formula & symmetry & system & method & remark & result \\
\hline
the aqueous oxidation of the Ge-Ge bond of Ge(GeH3)3-GeH3 (a cluster model of germanium) by H2O2 with HF & - & 3 further explicit waters, etchant at 1 mol/L, its parts already together, one-step oxidation & ωB97M-V/SMD//B3LYP-D4 & this method missed its lab check & Gibbs free energy of the reactant complex relative to the separated reactants at 25 °C 23.5 kJ/mol; free energy of the product complex with respect to the isolated reactants at 25 °C -325.2 kJ/mol \\
monoclinic ZrO2 & P21/c & Ga on Zr's site next to Si on Zr's site, charge 0, spin 1/2, about C1 symmetry, nucleus: O with 1 Si at 1.64 Å, 1 Ga at 2.04 Å and 1 Zr at 2.19 Å, 4.25 Å from the atom with the most spin & DFT-HSE06 & a lower, rearranged state exists & Fermi contact hyperfine coupling a_iso of ¹⁷O -3.52 MHz; uniaxial hyperfine constant b of the oxygen-17 nucleus (A∥ = a + 2b) -3.76 MHz; ¹⁷O quadrupolar coupling constant C_Q 3.22 MHz; electric field gradient asymmetry parameter 0.62; local spin population from Voronoi analysis 0.020 electrons; s contribution to the site's PAW-sphere spin magnetisation 0.001 electrons \\
interstitial metal atom, Mn, in organosilicate low-k dielectric (SiCOH) with [CH3]/[Si] = 2/3 & - & defect charge +2, E_F at mid-gap, mean over cells (lowest-energy site in each) & PBEsol on r2SCAN geometries & not checked against measurements; the glass is a bond-switching model & E_sol vs. bulk Mn 3.67 eV; solution energy relative to an isolated Mn atom -0.88 eV \\
m-hafnium oxide & - & pair made of a S dopant on an O site and a Ba dopant on a Hf site, charge -1, spin 1/2, on the O site with 3 Hf at a mean 2.08 Å, about C1 symmetry, nucleus: Hf with 7 O at 2.05 to 2.24 Å and 1 S at 2.71 Å, 2.71 Å from the atom with the most spin & r2SCAN on HSE06 geometries & this charge is never the stable one & local spin population from Voronoi analysis -0.006 electrons \\
SiO2(101) (α-cristobalite, OSiMe3: 2.4 nm⁻², OH: 2.4 nm⁻²) & - & F atom (in C5H5F3O2; bonded to C; one of 3 alike) of reacted trifluoroacetylacetone (enol) (turned into C6H8F3O2 (with CH3 from the slab, on Si)), 0.61 nm⁻² coverage & PBEsol ΔSCF on r2SCAN+rVV10 geometries & not checked against measurements; one of several forms of this termination; other products may be lower & core-level F 1s binding-energy shift (relative to F bonded to C in gaseous Htfac) -1.37 eV \\
cubic yttrium oxide & - & pair made of a Ge dopant on an Y site and a Ca dopant on an Y site, charge +1, spin 1/2, on the Y site with 6 O at a mean 2.28 Å and the Y site with 6 O at a mean 2.28 Å, about C1 symmetry, nucleus: O with 1 Ge at 1.81 Å and 3 Y at 2.46 to 2.68 Å, 2.76 Å from the atom with the most spin & r2SCAN on HSE06 geometries & - & ¹⁷O quadrupolar coupling constant C_Q -6.07 MHz; local spin population from Voronoi analysis 0.067 electrons \\
oxidative attack of H2O2 on the Ge–S bond of the GeH2(OH)–SGeH3 cluster model of GeS2 in water & - & with 3 extra water molecules treated explicitly, 1 mol L⁻¹ etchant, oxidation via a multistep mechanism & ωB97M-V/SMD//B3LYP-D4 & this method missed its lab check; B3LYP-D4 and ωB97M-V disagree, so the saddle may be misplaced; probably too high, as this functional overestimates saddles with a long O-O bond & log10 of the Eyring rate constant per bond (s⁻¹) at 25 °C and 1 M etchant -14.7; decimal logarithm of the second-order Eyring rate coefficient per bond in dm³ mol⁻¹ s⁻¹ at 25 °C and infinite dilution -14.7 \\
wurtzite BeO & P63mc & vacancy of O, net spin 1 μB at charge -1 and 0 μB at charge -2 & DD-r2SCAN & one charge is never the lowest (negative U); a lower electronic state was found; such values missed their lab check & E_opt (vertical), electron photoionization to the conduction band from charge -2 4.06 eV; E_em for hole capture at q = -2 (vertical, if radiative) 7.66 eV \\